DFT results

Formula, Symmetry, Method, Result
SrC8, P6/mmm, r2SCAN, heat of formation -0.06 eV atom⁻¹
TmV6Sn6, P6/mmm, r2SCAN, Im ε_inter at ħω = 3 eV 14; Im ε_inter at ħω = 5 eV 14
Co3IrSb12, R-3, r2SCAN, in-plane electron effective mass m*_ab 0.26 m_0; electron mass parallel to the c-axis 0.13 m_0
Mn2FeI6, C2/m, r²SCAN+U+rVV10, hole mass along the b-axis 0.98 m_0; m_h* at 7° from [10−1] 2.4 m_0; m_h* at 9° from [101] 5.6 m_0
EuSb2O6, P-31m, r2SCAN, magnitude of the spin contribution to the europium magnetic moment in the presence of SOC 6.60 μ_B
Nb4ZnC2As, P-6m2, r2SCAN, 4d-projected electron count per Nb site in the occupied bands 4.2; DOS-weighted average of E − E_F over occupied Nb 4d states -3.31 eV; 3d-projected electron count per Zn site in the occupied bands 9.9; DOS-weighted average of E − E_F over occupied Zn 3d states -7.02 eV; 2p-projected electron count per C site in the occupied bands 3.2; DOS-weighted average of E − E_F over occupied C 2p states -4.64 eV
Sn2(SO4)3, P-1, r2SCAN, C45 -2.8 GPa; C46 -1.4 GPa; C56 1.4 GPa
hexagonal LaPO4, -, r2SCAN, valence-band hole effective mass within the ab plane 5.3 m_0; hole eff. mass (c direction) 5.2 m_0
BiMgF5, Immm, r2SCAN, cell volume per atom 15.3 Å³ per atom
Y3GaS2, Immm, r2SCAN, optical reflectivity R at 450 nm 35 %; optical reflectivity R at 550 nm 40 %; optical reflectivity R at 633 nm 43 %; optical reflectivity R at 650 nm 43 %
infinite-layer SrCuO2, P4/mmm, r²SCAN shifted to the HSE06 gap, n(E ⊥ c) at 589 nm 3.23; refractive index for 589 nm light polarised parallel to the c-axis 1.97
SrLaPt, Pmmn, r²SCAN+rVV10, V_zz at the Sr nucleus 3.67 ×10²¹ V/m²; electric field gradient asymmetry η at the strontium nucleus 0.39; magnitude of the Sr quadrupole coupling constant 27.0 MHz; max. NQR freq. (Sr) 4.45 MHz; V_zz at the La nucleus -3.18 ×10²¹ V/m²; electric field gradient asymmetry η at the lanthanum nucleus 0.71
Mo2CoB2, P4/mbm, r2SCAN, worst-axis ρ_0λ 15.9 ×10⁻¹⁶ Ω m²
BaTmFe4O7, P21, r²SCAN+U, C44 46.5 GPa; C55 33.2 GPa; C66 48.4 GPa; C15 -6.7 GPa; C25 -1.5 GPa; C35 2.6 GPa
RbTlFe2Cl8, C2/m, r²SCAN+U+rVV10, largest on-site spin moment (sphere-integrated) 3.90 μ_B
BaIn2Sb, P4mm, r²SCAN+rVV10, heat of formation -0.64 eV atom⁻¹